Computed values

amorphous Ta2O5 with 4.7 OH per nm², carrying the product of O-H* + Ru(dmbd)(CO)3 → O-Ru(CO)3(dmbd·H)*, reaction Ru(CO)3(dmbd·H)* + H2 → RuH(CO)3* + dmbd·H2, 1.27 nm² cell, gas at 10 Pa
functional: transition-state theory on rev-vdW-DF2//r²SCAN+rVV10
remark: not checked against measurements; a higher saddle may lie on the way; one patch of a glass that a learned potential made; the precursor's own reaction is doubtful; the slab has a lower form
log10 of the net rate per site in s⁻¹, ignoring competing reactions (150 °C): -6.4
log10 of the net rate per site in s⁻¹, ignoring competing reactions (250 °C): -4.6
log10 of the net rate per site in s⁻¹, ignoring competing reactions (350 °C): -3.4
log10 of the net rate per site in s⁻¹, ignoring competing reactions (450 °C): -2.5